Calculations on O on C's site with added H near the interface of nitrided SiO2 on the polar faces of 4H-SiC (depth 3.3 Å into 4H-SiC measured from interface 1, the (0001) Si face of 4H-SiC facing nitrided SiO2) with HISS (remark: one site in one model; shallow levels aren't counted) yield a stable charge state q at EF = EV (4H-SiC) of 3 e and a lowest-formation-energy charge state at the 4H-SiC conduction band minimum of -1 e.